Calculated properties

crystal & space group & system & theory & result \\
\hline
InGaS3 & R-3, No. 148 & - & DFT-PBE & lowest optical phonon at the zone centre (negative if imaginary) 63.25 cm⁻¹ \\
Mg2PdZn & P4/mmm & -1% uniaxial strain along [110] & DFT-PBEsol & lowest optical phonon at the zone centre (negative if imaginary) 100.2 cm⁻¹ \\
ordered GeS0.5Se1.5 & C2, No. 5 & under uniaxial strain of +0.8% in the [001] direction & DFT (r2SCAN) & lowest optical phonon at the zone centre (negative if imaginary) 58.21 cm⁻¹; mean electronic relative permittivity 6.170; long-wavelength refractive index (mean over directions) 2.484 \\
nickel gallate (NiGa2O4) & I4/mmm, No. 139 & - & PET-OMat-S (machine-learned potential) & lowest optical phonon at the zone centre (negative if imaginary) -289.3 cm⁻¹ \\